Calculated properties

Ni2Cu3Al3 [C2/m]
functional: DFT (r2SCAN)
average Ni-site bond length (14 nearest neighbors): 2.701 Å